Calculated properties

| Crystal | System | Theory | Remark | Average bond length for the stretching mode [Å] | Longitudinal Cartesian force constant between the bonded atoms [eV/Å²] | Share of the assigned vibration in the band [%] |
|---|---|---|---|---|---|---|
| (001) face of silicon (2×1 structure, rest of the surface covered with H) | band of the B-Cl stretch of Cl bonded to B (mixed with the Si-B stretch of B bonded to two Cl and Si; one mode per cell) at the reacting site after the step BCl3(g) → BCl2* + Cl* (at the two atoms of one dimer (bare Si and bare Si)), computational cell 2.4 nm² in area | r2SCAN+rVV10 | the product may have lower forms | 1.751 | 16.9 | 46 |